O-deficient orthorhombic Pca2_1 ZrO2 with uncompensated vacancies on 1.56% of the O sites (lattice-matched to the (001) plane of the polar phase at -2% biaxial strain, in its own lowest-energy orientation, Zr32O63 supercell) was studied in DFT (r2SCAN) (remark: not checked against measurements), where its film energy relative to the polar orthorhombic phase (Pca2_1) film equals -20.9 meV per formula unit.
Within PBEsol ΔSCF on HSE06 geometries, an Al atom (bonded to 4 O at 1.79 to 1.96 Å and 1 S at 2.29 Å; bonded to the added S; 2.2 Å into the amorphous Al2O3 from the interface) at an O vacancy with added S (charge 0; 0.1 Å into the amorphous Al2O3 from the interface) in a stack of amorphous Al2O3 on amorphous InGaZn4O7 (remark: atoms' shifts narrowly missed their lab check; one small model of the interface; includes a wider rearrangement of the stack; the frozen core made Al's shifts 12% off in test molecules) is found to have an aluminum 2p binding energy minus its average over the interior of the amorphous Al2O3 lacking the defect of -0.36 eV, an initial-state component of the Al 2p binding-energy shift, referenced to the average peak position inside the pristine a-Al2O3 of -0.06 eV and an Al 2p binding energy shift arising from final-state effects, relative to the average line inside the amorphous Al2O3 in the absence of the defect of -0.30 eV.
Aluminum-site strontium (Sr_Al) in wurtzite aluminum nitride (charge +1, spin 1, about Cs symmetry, nucleus: Al with 4 N at 1.87 to 1.90 Å, 4.5 Å from the atom with the most spin, mean of 2 alike) was studied in hybrid DFT (HSE06) (remark: the isotropic part lacks core polarization), where its aluminum-27 A-tensor principal value closest to zero equals 1.67 MHz, its intermediate-magnitude principal component of A(²⁷Al) equals 1.69 MHz and its largest-magnitude principal component of A(²⁷Al) equals 4.31 MHz.
An O atom (neighbours Ga at 1.94 Å (which has 3 O), Zn at 1.97 Å (4 O), In at 2.12 Å (5 O), Zn at 2.14 Å (4 O); 3.43 Å from the defect) at an O vacancy holding one H (charge 0; as H on metal; the missing O was bonded to 1 Ga and 2 Zn; nearest metals Ga at 1.9 Å, Zn at 1.9 Å, Zn at 2.2 Å, Zn at 3.4 Å and Ga at 3.8 Å) in glassy InGaZnO4 was studied in LAK on r²SCAN geometries (remark: not checked against measurements; a learned potential made the glass; it may ionize in a larger cell; this form is never the stable one in HSE06), where its contact hyperfine parameter for O-17 equals -116 MHz, its smallest-magnitude principal value of the ¹⁷O hyperfine tensor equals -105 MHz, its intermediate-magnitude principal value of the ¹⁷O hyperfine tensor equals -105 MHz and its ¹⁷O hyperfine principal value (largest in magnitude) equals -138 MHz.